First-principles data

intermetallic RuNiAl2 (P4/mmm, no. 123) was studied in MACE-MPA-0 (machine-learned potential), where its bulk modulus B equals 176 GPa.

Within r²SCAN, rutile GeO2(100) surface (thickness t = 8.9 Å) is found to have an average nearest-neighbor distance ⟨d_NN⟩ of 1.848 Å, a distance between the top and bottom atomic planes of the slab of 8.557 Å and a minimum distance between any two atoms of 1.815 Å.

Within WC, an isolated sheet of InSSe2Y (remark: doubtful) is found to have an ionization energy of 6.78 eV.

Within GGA-PBE, diamond-cubic Ge(110) surface (hydrogen-terminated film, 6.0 Å thick) is found to have an ionization energy of 4.58 eV.

Within GGA-PBEsol, indium gallium aluminum antimonide (In5GaAl4Sb10) (Pm, no. 6) is found to have a ρ_calc of 5.142 g/cc, an average nearest-neighbor distance ⟨d_NN⟩ of 2.704 Å, a unit-cell parameter a of 7.744 Å, a unit-cell edge length b of 4.499 Å, a c of 18.43 Å and an angle between the a and c axes of the conventional cell of 97.93 deg.

rubidium calcium cadmium chloride (Rb2CaCdCl6) (P4/mmm, no. 123) was studied in SevenNet-l3i5+D3(BJ) (machine-learned potential), where its volume equals 29.6 Å^3/atom.

gallium aluminum nitride (GaAlN2) (Cm, no. 8) was studied in GGA-PBEsol, where its unit-cell parameter a equals 11.55 Å, its unit-cell edge length b equals 3.147 Å and its c equals 7.457 Å.

Within MACE-MPA-0 (machine-learned potential), S2Se3Ta2 (C2/m, no. 12) (remark: doubtful: it includes the strain energy of another functional's geometry) is found to have an enthalpy of formation of -0.67 eV/atom.

A neutral silicon monovacancy (VSi) in jadeite (AlNaO6Si2) (C2/c, no. 15) (40 atoms/cell) was studied in GGA-PBEsol, where its average nearest-neighbor outward relaxation at the defect site equals 0.042 Å and its maximum host-atom displacement Δr_max equals 0.277 Å.

Within GGA-PBE, the (010) surface of CdHg2Te3 (Imm2) (20.7 Å film) is found to have an ionization energy of 4.95 eV.

Within r2SCAN+D3(BJ)-ATM, BiS3Sb (P2_1/m, no. 11) is found to have a calculated electronic band gap of 0.87 eV.

A (111) surface slab of Co (roughly 8 angstroms thick) was studied in GGA-PBE, where its electronic DOS in a window of about ±0.2 eV centered on the Fermi energy equals 0.742 states/eV per atom, its spin polarisation near the Fermi level equals -59.72 % and its highest spin moment of any atom equals 1.734 μ_B.